Simulation summary

When Mo(110): BH2OC(CH3)(CHC(CH3)(O))* -> BHOC(CH3)(CHC(CH3)(O))* + H* is calculated with r2SCAN+rVV10//rev-vdW-DF2 (remark: the same calculation in rev-vdW-DF2 missed its lab check), the activation barrier from the adsorbed reactant is 0.37 eV and the energy of the transition state relative to the gas-phase reactant is -3.48 eV.
When a two-atom system of uncharged Sc and Cu in free space (lowest electronic state found, spin-unrestricted) is calculated with scalar-relativistic r2SCAN, the expectation value of S² (0.5 Å apart) is 2.01, the expectation value of S² (0.6 Å apart) is 2.01, the expectation value of S² (0.7 Å apart) is 2.01, the expectation value of S² (0.8 Å apart) is 2.02, the expectation value of S² (0.9 Å apart) is 2.02 and the expectation value of S² (1 Å apart) is 2.02.
When the N(CH3)2 adlayer on the Si-terminated CoSi2(111) surface (1.12 nm² cell) is calculated with rev-vdW-DF2, the work function (0.9 per nm²) is 4.46 eV, the mean Bader charge per adsorbate (0.9 per nm²) is -0.63 e, the work function (1.8 per nm²) is 3.93 eV, the mean Bader charge per adsorbate (1.8 per nm²) is -0.65 e, the work function (2.7 per nm²) is 3.50 eV and the mean Bader charge per adsorbate (2.7 per nm²) is -0.67 e.
We ran r2SCAN ΔSCF on an In atom (with a share of the trapped electrons; neighbours O at 2.18, 2.24 and 2.40 Å; nearest metal Ga at 2.77 Å; 2.56 Å from the defect) at an O vacancy holding one H (charge -1; as H on metal; the missing O was bonded to 1 In, 1 Ga and 1 Zn; nearest metals Ga at 1.8 Å, Zn at 2.1 Å, In at 2.6 Å, Zn at 2.7 Å and Zn at 3.3 Å) in amorphous InGaZnO4 (remark: not checked against measurements; a learned potential made the glass; it may ionize in a larger cell; metals trap two of the electrons, and in HSE06 such forms are almost never as stable as charge +1; includes a lasting rearrangement of the glass; without the cell's charged background, about 0.2 eV higher per unit of positive charge) and found that its core-level In 3d binding-energy shift (relative to its element's mean in the defect-free film) is -0.25 eV.
We ran ωB97M-V/C-PCM//B3LYP-D4 on F⁻-induced Si–Ge bond scission in the SiGe model cluster Si(GeH3)2F-GeH3 in water (3 further explicit waters, etchant at 1 mol/L, an alternative to the lowest path found, associative path) (remark: this method missed its lab check; rough, as a constrained structure stands in for a saddle; ωB97M-V's barriers for Ge and SiGe are far above those from measured etch rates) and found that its Gibbs energy barrier at 25 °C (largest rise from the reactants or any minimum reached first) is 46.3 kJ/mol.
We ran r2SCAN+rVV10 on a lone Ru atom on free-standing graphene with a V3 trivacancy (remark: not checked against measurements; leaving the opening costs more) and found that its barrier to pass through the sheet from where it lands is 0.24 eV.
We ran HSE06 at r2SCAN's lattice on a S(O)-O(i) pair in α-quartz SiO2 in P3_221 (charge +1, C1 symmetry) and found that its bond length O-S (at the defect) is 1.567 Å.
When wurtzite-structure GaN with 16.7% of its cation sites occupied by La (stress-free, one quasi-random Ga40La8N48 cell, uniform polarization reversal through the layered hexagonal structure) is calculated with PBEsol (remark: the same calculation in r2SCAN+rVV10 missed its lab check; real films switch at far lower fields), the intrinsic coercive field from the path's steepest slope (forward) is 31.2 MV/cm and the intrinsic coercive field from the path's steepest slope (backward) is 30.1 MV/cm.
When one HF molecule in fluorosilicate glass (SiOF) with 7% F (modelled as Si36F8O68) (at one cell's lowest site, centred 2.65 Å from the nearest atom of the undisturbed glass, closest contact H to O 1.71 Å, at rest) is calculated with r2SCAN+rVV10 (remark: the glass is a bond-switching model), the Bader charge of the molecule is -0.04 e, the bond length in the molecule is 0.950 Å, the largest displacement of an atom of the glass is 0.07 Å and the strain energy of the glass is 0.06 eV.
We ran PBE0-D3(BJ)//ωB97X-D3(BJ) on the CrO⁺ + F + 2e⁻ channel in electron ionization of gaseous CrOF (remark: not checked against measurements) and found that its thermochemical threshold energy at 0 K is 13.66 eV.
We ran B2GP-PLYP-D3(BJ)//ωB97X-D3(BJ) on the GeF2⁺ + Cl + 2e⁻ channel in electron ionization of gaseous GeF2Cl (remark: not checked against measurements) and found that its thermochemical threshold energy at 0 K is 13.10 eV.
When a C dangling bond (backed by three C, a C on a Si site of the top layer) with added Cl near the interface of SiO2 on the polar faces of 4H-SiC (model 4) (1.1 Å into the 4H-SiC from interface 1, the Si face, (0001), of 4H-SiC against SiO2) is calculated with r2SCAN (remark: one site in one model; shallow levels aren't counted; a lower structure may be missing), the stable charge across the gap of 4H-SiC is 0.00 e.
We ran LAK with a full core hole on r2SCAN geometries on an O atom (neighbours Ga at 1.82 Å (which has 4 O), Ga at 1.92 Å (5 O), Zn at 1.92 Å (4 O)) in a-In–Ga–Zn–O with cation ratio In:Ga:Zn = 2:1:2 (defect-free, quenched sample 1, 1 eV broadening, energy scale calibrated to ZnO's measured peak) (remark: not checked against measurements; a learned potential made the glass) and found that its peak cross-section of the O K-edge absorption (1st of 2 peaks) is 1.11 Mb and its peak cross-section of the O K-edge absorption (2nd of 2 peaks) is 0.83 Mb.
We ran LAK + Landauer transport on C on Si sites of the (131) twin boundary in the C54 polymorph of TiSi2 (1.37 solute atoms per nm², with a the shortest axis and c the longest) (remark: the same calculation in r2SCAN missed its lab check on pure metals' clean boundaries; may not be converged) and found that its specific resistance added to the clean boundary's is -0.21 fΩ m², its specific resistance is 1.70 fΩ m², its mean electron reflection probability is 51.6 % and its Landauer conductance per area is 0.3037 ×10¹⁵ S/m².
We ran transition-state theory on HSE06-D3(BJ)//r2SCAN+rVV10 on the reaction nPrCOOH → C4H7O2* + H* (by O-H scission, opening one of the surface's Si-N bonds; nPrCOOH = butanoic acid) on amorphous Si3N4 film surface with NH2 and NH site densities of 4.3 and 4.3 nm⁻², respectively (1.16 nm² cell, gas at 10 Pa) (remark: r2SCAN+rVV10 missed its lab check on sticking probabilities; its edge-sharing tetrahedra may be unusually reactive; one patch of a glass that a learned potential made; the product can fall back, so it assumes a further step that takes 1 s; the slab has a lower form; with estimated vibrations) and found that its log10 of the net rate per site in s⁻¹, ignoring competing reactions (150 °C) is -1.4, its log10 of the net rate per site in s⁻¹, ignoring competing reactions (250 °C) is -3.7, its log10 of the net rate per site in s⁻¹, ignoring competing reactions (350 °C) is -5.4 and its log10 of the net rate per site in s⁻¹, ignoring competing reactions (450 °C) is -6.5.
We ran one-shot HSE06 on r2SCAN+rVV10 orbitals and geometries on a free-standing α-Al2O3(11-20) thin film (corundum, R-3c, 6 cation layers) (indexed on a 4.8 × 4.8 × 13.0 Å cell, with 1 × (O replaced by 2 F) on each face per 36 Å² cell) (remark: not checked against measurements) and found that its surface energy (mean of both faces, relative to the crystal and free HF and H2O at 0 K) is 0.76 J/m2, its energy relative to the bulk α (corundum, R-3c) phase and free HF and H2O at 0 K is 140.1 meV per cation, its energy change from the bare film (per O replaced by 2 F, taking up HF and giving off H2O, negative if favorable) is -3.036 eV and its change in ionisation energy from the bare film (from the bulk band edge, mean of both faces) is -0.23 eV.
When gaseous SiCp (name: (cyclopentadienyl)silicon) is calculated with binary-encounter-Bethe (BEB) theory on Hartree-Fock orbitals with an ωB97M-V threshold (remark: not checked against measurements), the total electron-impact ionization cross section at 50 eV is 14.8 Å², the total electron-impact ionization cross section at 70 eV is 15.0 Å², the total electron-impact ionization cross section at 100 eV is 14.2 Å², the total electron-impact ionization cross section at 200 eV is 10.8 Å², the total electron-impact ionization cross section at 500 eV is 6.19 Å² and the total electron-impact ionization cross section at 1000 eV is 3.71 Å².
When anatase TiO2 co-doped with 1 Sc on Ti and 1 F on O sites per 16 formula units (lowest arrangement found, stress-free, space group Pmm2, the ideal anatase cell's axes a ≤ b) is calculated with PBEsol on r2SCAN+rVV10 geometries (remark: not checked against measurements), the mean Born effective charge of Ti along a is 6.31 e, the mean Born effective charge of Ti along b is 6.50 e, the mean Born effective charge of Ti along c is 5.63 e, the mean Born effective charge of Sc along a is 3.84 e, the mean Born effective charge of Sc along b is 4.77 e and the mean Born effective charge of Sc along c is 4.16 e.
We ran ωB97X-D3(BJ) on gaseous Nb(SH)4⁺ (singlet, cation of: tetrakis(sulfanyl)niobium) and found that its zero-point energy is 1.006 eV.
We ran r2SCAN+rVV10 on the reaction Ti(NMe2)3* → Ti(NMe2)2* + NMe2* (further dissociation; following Ti(NMe2)4 → Ti(NMe2)3* + NMe2*; the grafted Ti is bonded to three Ru of the surface) on Ru(0001) surface, no adsorbates or surface termination groups (1.01 nm² cell) (remark: not checked against measurements) and found that its reaction energy is 0.58 eV and its reaction energy (to the product, at the best site found) is 0.28 eV.
When P42/nmc tetragonal ZrO2, Sc on 6.25% of cation sites, compensating O vacancies on 1.56% of O sites (clamped to the polar phase's (001) plane at -2% biaxial strain, in its own lowest orientation, one quasi-random Zr30Sc2O63 cell) is calculated with PBEsol (remark: not checked against measurements), the shortest edge of the pseudocubic cell is 4.949 Å, the middle edge of the pseudocubic cell is 5.100 Å and the longest edge of the pseudocubic cell is 5.141 Å.
When an anatase TiO2 supercell of 8 formula units with 1 Nd and 1 Ta substituting for Ti (lowest arrangement found, stress-free, space group P1, the ideal anatase cell's axes a ≤ b) is calculated with LDA (remark: not checked against measurements; includes local shifts around the defects), the mean polar displacement of Ti along a is 0.029 Å, the mean polar displacement of Ti along b is 0.015 Å and the mean polar displacement of Ti along c is 0.077 Å.
We ran PBE0-D3(BJ)/SMD//B3LYP-D4 on the aqueous cleavage of the Si-Si bond of Si(OSiH3)2(SiH3)-SiH3 (a cluster model of silicon under its native oxide) by OH⁻ (3 further explicit waters, etchant at 1 mol/L, associative path) (remark: this method missed its lab check; rough, as its top isn't a saddle) and found that its Gibbs energy barrier at 25 °C (largest rise from the reactants or any minimum reached first) is 40.1 kJ/mol and its log10 of the Eyring rate per bond in s⁻¹ (25 °C, 1 mol/L of etchant) is 5.8.
We ran HSE06 on a C(O) center in hafnium zirconium oxide (HfZrO4) in P-1 (an ordered alloy, on the 2i site with 1 Hf + 2 Zr + 1 O neighbours at a mean 2.20 Å, with the pure elements as reservoirs) (remark: not checked against measurements) and found that its formation energy with Fermi level in mid gap is 8.17 eV, its most stable charge with Fermi level in mid gap is 3 e, its formation energy with Fermi level at valence band top (charge +4) is -2.50 eV, its formation energy with Fermi level at valence band top (charge +3) is 0.00 eV, its formation energy with Fermi level at valence band top (charge +2) is 3.03 eV and its formation energy with Fermi level at valence band top (charge +1) is 6.07 eV.